DFT results

formula, system, functional, remark, "adsorption energy (Si taken from solid Si, negative if exothermic) [eV]"
chemisorbed Si on ferromagnetic Ni(100), "1.8 Si/nm², most stable site", RPBE on rescaled rev-vdW-DF2 geometries, the same calculation in rev-vdW-DF2 missed its lab check on pure metals, -1.11